Calculated properties

Cs3BiO4 (P-421c) / GGA-PBE / formation energy -1.23 eV/atom
LaLu2Bi3 (P6_3/mcm, No. 193) / r²SCAN / formation energy -0.96 eV/atom
ErIrGe (Pnma) / GGA-PBE / formation energy -0.93 eV/atom
PrRh2As2 (P4/nmm, No. 129) / r²SCAN / formation energy -1.03 eV/atom
K2Fe3O2F7 (C2) / r2SCAN+U / formation energy -2.52 eV/atom
zirconium molybdate (C2/m, No. 12) / r2SCAN+rVV10 / formation energy -2.54 eV/atom
CeHg2 (P6/mmm) / GGA-PBE / formation energy -0.39 eV/atom
double perovskite Sr2GdRuO6 / r²SCAN / formation energy -2.68 eV/atom
Tl3CdSbO5 (P-1) / r2SCAN+rVV10 / formation energy -1.17 eV/atom
Na2V4O11 (C2/m, No. 12) / r2SCAN+rVV10 / formation energy -2.52 eV/atom
ordered Rb0.5Na0.5BeAs (P-3m1, No. 164) / r²SCAN / formation energy -0.51 eV/atom
Mn2Co4GaP (R-3m) / r²SCAN / formation energy -0.33 eV/atom
(C2H8N)2(Br2)Br2 (P-1, No. 2) / r2SCAN+D4 / formation energy -0.30 eV/atom
samarium monosulfide (Fm-3m, No. 225) / GGA-PBE / formation energy -2.03 eV/atom [lab value: formation enthalpy = -431 kJ/mol (cubic, 298 K)]
BeHBO3 (P2_1, No. 4) / r²SCAN / formation energy -2.35 eV/atom
YRuO3 (Cmcm) / r²SCAN / formation energy -2.43 eV/atom
Cs2AuSn2 (I-4, No. 82) / GGA-PBE / formation energy -0.30 eV/atom
Ra3(O2)F4 (Immm, No. 71) / r2SCAN+rVV10 / formation energy -3.29 eV/atom
TlAgS (C2/m, No. 12) / optB86b-vdW / formation energy -0.20 eV/atom [lab value: TlAgS (phase not stated): formation enthalpy = -0.252 eV/atom (298 K, EMF)]
LiSrCa2Ag (Amm2) / r²SCAN / formation energy -0.12 eV/atom
BaBiF5 (P4/nmm, No. 129) / r²SCAN / formation energy -3.31 eV/atom
Yb4ScAlSi4 (P4/m, No. 83) / r²SCAN / formation energy -0.67 eV/atom
MnFeF6 (C2/c) / r2SCAN+U / formation energy -2.66 eV/atom
LiSrPdH3 (P6_3/mmc, No. 194) / r²SCAN / formation energy -0.52 eV/atom
CuB3As2S2 (P-4m2, No. 115) / r²SCAN / formation energy -0.20 eV/atom
Ruddlesden-Popper Sr2CoO4 / r²SCAN / formation energy -2.29 eV/atom
Ta3SiTe6 (Pc, No. 7) / r2SCAN+rVV10 / formation energy -0.44 eV/atom
LiMn4AsSe3 (Cm) / r²SCAN / formation energy -0.82 eV/atom
Rb4LiTlO4 (I222) / r²SCAN / formation energy -1.27 eV/atom
Nb2V2O7F5 (P1, No. 1) / r2SCAN+rVV10 / formation energy -2.94 eV/atom
Ag2VO4 (P-1, No. 2) / r²SCAN / formation energy -1.32 eV/atom
SClF3 (P-43m) / r2SCAN+D4 / formation energy -1.39 eV/atom